zinc(II) oxide (ZnO), O-site P, net magnetization 0 μB (q = +5), 1 μB (q = +4), metastable geometry for q = +5 | DD-r2SCAN (remark: it has rearranged away from the named sites; the same atoms are lower as another defect; one charge is never the lowest (negative U); an unsure charge correction; such values missed their lab check) | relaxation energy (charge +5, from the geometry of charge +4) 1.32 eV | Huang Rhys factor (charge +5, from the geometry of charge +4) 74 | effective phonon energy (charge +5, along the +5/+4 configuration coordinate) 16 meV | effective phonon energy (charge +4, along the +5/+4 configuration coordinate) 18 meV
corundum (aluminum oxide), Ta in an interstitial position, net magnetization 2 μB (q = -1), 1 μB (q = -2), metastable geometry for q = -1 | DD-r2SCAN (remark: one charge is never the lowest (negative U); such values missed their lab check) | relaxation energy (charge -1, from the geometry of charge -2) 1.26 eV | Huang Rhys factor (charge -1, from the geometry of charge -2) 24 | effective phonon energy (charge -1, along the -1/-2 configuration coordinate) 43 meV | relaxation energy (charge -2, from the geometry of charge -1) 1.23 eV | Huang Rhys factor (charge -2, from the geometry of charge -1) 24 | effective phonon energy (charge -2, along the -1/-2 configuration coordinate) 41 meV
beta-silicon nitride, Ti–vacancy complex (Ti_Si–V_N), 3-coordinate N site, mean N–Si bond length 1.73 Å, spin-only moments 1 μB (charge 0) and 0 μB (charge -1) | r2SCAN (remark: such values missed their lab check) | relaxation energy (charge 0, from the geometry of charge -1) 0.76 eV | Huang Rhys factor (charge 0, from the geometry of charge -1) 14 | effective phonon energy (charge 0, along the 0/-1 configuration coordinate) 46 meV | relaxation energy (charge -1, from the geometry of charge 0) 0.80 eV | Huang Rhys factor (charge -1, from the geometry of charge 0) 14 | effective phonon energy (charge -1, along the 0/-1 configuration coordinate) 50 meV
zinc(II) selenide (ZnSe), native Se interstitial, total spin moment of 1 μB in the +1 charge state and 0 μB in the 0 charge state | r2SCAN (remark: from an extrapolated curve; such values missed their lab check) | relaxation energy (charge +1, from the geometry of charge 0) 0.25 eV | Huang Rhys factor (charge +1, from the geometry of charge 0) 19
anatase titania [I41/amd], Ti-site Fe, total spin moment of 3 μB in the +1 charge state and 4 μB in the 0 charge state | HISS (remark: the same atoms are lower as another defect; such values missed their lab check) | relaxation energy (charge +1, from the geometry of charge 0) 0.98 eV | Huang Rhys factor (charge +1, from the geometry of charge 0) 16 | effective phonon energy (charge +1, along the +1/0 configuration coordinate) 55 meV | relaxation energy (charge 0, from the geometry of charge +1) 1.21 eV | Huang Rhys factor (charge 0, from the geometry of charge +1) 18 | effective phonon energy (charge 0, along the +1/0 configuration coordinate) 61 meV
diamond (carbon), vacancy–H complex (V_C–H_i), total spin moment of 2 μB in the -1 charge state and 1 μB in the -2 charge state | r2SCAN (remark: such values missed their lab check) | relaxation energy (charge -1, from the geometry of charge -2) 0.15 eV | Huang Rhys factor (charge -1, from the geometry of charge -2) 1.7 | effective phonon energy (charge -1, along the -1/-2 configuration coordinate) 89 meV | relaxation energy (charge -2, from the geometry of charge -1) 0.11 eV | Huang Rhys factor (charge -2, from the geometry of charge -1) 1.3 | effective phonon energy (charge -2, along the -1/-2 configuration coordinate) 81 meV
tetragonal STO, Ti-site W, total spin moment of 0 μB in the +2 charge state and 1 μB in the +1 charge state | DD-r2SCAN (remark: depends on the cell's size; may include a distortion of the host itself; from an extrapolated curve; such values missed their lab check) | relaxation energy (charge +1, from the geometry of charge +2) 0.57 eV | Huang Rhys factor (charge +1, from the geometry of charge +2) 13
zinc-blende Ge0.5Si0.5, Si-site Mn | HSE06 (remark: unreliable, as a larger cell changes the relaxation energy greatly; this method missed its lab check on levels) | relaxation energy (electron capture at charge 0) 0.14 eV
4H-silicon carbide, Sc–vacancy complex (Sc_Si–V_C), hk configuration, C(h) and Si(k) sites, total magnetic moment 0 μ_B for q = +1 and 1 μ_B for q = 0 | HISS (remark: such values missed their lab check) | relaxation energy (charge +1, from the geometry of charge 0) 0.56 eV | Huang Rhys factor (charge +1, from the geometry of charge 0) 12 | effective phonon energy (charge +1, along the +1/0 configuration coordinate) 43 meV | relaxation energy (charge 0, from the geometry of charge +1) 0.52 eV | Huang Rhys factor (charge 0, from the geometry of charge +1) 11 | effective phonon energy (charge 0, along the +1/0 configuration coordinate) 43 meV
bixbyite indium(III) oxide [Ia-3], O-site Te, net magnetization 1 μB (q = +3), 0 μB (q = +2), metastable geometry for q = +3 | HISS (remark: it has rearranged away from the named sites; one charge is never the lowest (negative U); such values missed their lab check) | relaxation energy (charge +3, from the geometry of charge +2) 1.04 eV | relaxation energy (charge +2, from the geometry of charge +3) 1.21 eV
monoclinic IGZO (InGaZnO4) [P2/m], Hf–O complex (Hf_In–O_i), cation-ordered structure, In site coordinated by 6 O, average distance 2.19 Å, total magnetic moment 0 μB for q = +1 and 1 μB for q = 0, metastable configuration for q = +1 | DD-r2SCAN (remark: a lower electronic state was found; one charge is never the lowest (negative U); from an extrapolated curve; such values missed their lab check) | relaxation energy (charge 0, from the geometry of charge +1) 3.43 eV | Huang Rhys factor (charge 0, from the geometry of charge +1) 95
α-quartz silicon dioxide [P3221], S–H complex (S_O–H_i), net magnetization 0 μB (q = +1), 1 μB (q = 0), metastable geometry for q = 0 | HISS (remark: a lower electronic state was found; one charge is never the lowest (negative U); such values missed their lab check) | relaxation energy (charge +1, from the geometry of charge 0) 4.89 eV | relaxation energy (charge 0, from the geometry of charge +1) 2.23 eV